* a-MoO3 surface (4.1 OH nm⁻²) representing the native oxide of molybdenum, MoCl5 adsorbed on a full inhibitor layer of (dimethylamino)trimethylsilane (bound by SiMe3(NMe2) + H* → SiC3H9* + C2H7N; 2.7 per nm²), supercell area of 1.46 nm²: transition-state theory on r2SCAN+rVV10 (remark: not checked against measurements; a surface atom is drawn up, over an unknown barrier; one patch of a glass that a learned potential made; with estimated vibrations) log10[k_des,mol (s⁻¹)] at 250 °C 11.9
* bare ruthenium(0001), tricarbonyl(trimethylenemethane)ruthenium adsorbed on a full inhibitor layer of 1,2-ethanedithiol (bound by ethanedithiol → C2H5S2* + ½ H2; 3.2 per nm²), supercell area of 1.57 nm²: transition-state theory on optB88-vdW//r2SCAN+rVV10 (remark: not checked against measurements; with estimated vibrations) log10[k_des,mol (s⁻¹)] at 150 °C 12.7
* bare platinum(111), tetrakis(dimethylamido)hafnium adsorbed on a full inhibitor layer of pyridine (bound by pyridine → C5H4N* + ½ H2; 4.2 per nm²), supercell area of 1.67 nm²: transition-state theory on r2SCAN+rVV10 (remark: not checked against measurements; with estimated vibrations) log10[k_des,mol (s⁻¹)] at 150 °C 12.0
* Si(100)-(2×1) with one Si–NH2 and one Si–H per dimer and all Si–NH2 sites along the same edge of the row, tricarbonyl(trimethylenemethane)ruthenium adsorbed, supercell area of 1.18 nm²: transition-state theory on optB88-vdW//r2SCAN+rVV10 (remark: not checked against measurements) log10[k_des,mol (s⁻¹)] at 150 °C 10.8, log10[k_des,mol (s⁻¹)] at 250 °C 12.0, log10[k_des,mol (s⁻¹)] at 350 °C 12.8
* non-crystalline SiO2 with 4.1 surface OH groups per square nanometer, MoCl5 adsorbed on a full inhibitor layer of octylphosphonic acid (bound by OctPO3H2 + OH* → PC8H18O3* + H2O; 4.1 per nm²), supercell area of 1.45 nm²: transition-state theory on HSE06-D3(BJ)//r2SCAN+rVV10 (remark: not checked against measurements; one patch of a glass that a learned potential made; the slab has a lower form; with estimated vibrations) log10[k_des,mol (s⁻¹)] at 250 °C 11.7, log10[k_des,mol (s⁻¹)] at 400 °C 12.8
* wz-CoO(0001) with 5.7 bridging OH nm⁻², as a model of the native oxide on cobalt, H2 adsorbed on a full inhibitor layer of bis(dimethylamino)dimethylsilane (bound by SiMe2(NMe2)2 + H* → SiC4H12N* + C2H7N; 2.8 per nm²), supercell area of 1.40 nm²: transition-state theory on rev-vdW-DF2//r2SCAN+rVV10 (remark: r2SCAN+rVV10 missed its lab check on layers' densities and losses; this method nearly closes the oxide's gap) log10[k_des,mol (s⁻¹)] at 150 °C 11.9, log10[k_des,mol (s⁻¹)] at 250 °C 11.9, log10[k_des,mol (s⁻¹)] at 350 °C 11.8, log10[k_des,mol (s⁻¹)] at 450 °C 11.8
* 0.50 ML O/W(110) in the (2×1) phase (3-fold hollow sites), tetrakis(dimethylamido)hafnium adsorbed on a full inhibitor layer of butanethiol (bound by BuSH → C4H9S* + ½ H2; 5.3 per nm²), less one molecule per cell,, supercell area of 1.70 nm²: transition-state theory on r2SCAN+rVV10 (remark: not checked against measurements; the reference layer relaxed to a lower form; with estimated vibrations) log10[k_des,mol (s⁻¹)] at 150 °C 12.6
* clean TiN(100), bis(cyclopentadienyl)nickel adsorbed on a full inhibitor layer of butanethiol (bound by BuSH → C4H9S* + ½ H2; 5.6 per nm²), less one molecule per cell,, supercell area of 1.78 nm²: transition-state theory on optB88-vdW//r2SCAN+rVV10 (remark: not checked against measurements; the reference layer relaxed to a lower form; with estimated vibrations) log10[k_des,mol (s⁻¹)] at 150 °C 10.3, log10[k_des,mol (s⁻¹)] at 250 °C 11.5, log10[k_des,mol (s⁻¹)] at 350 °C 12.3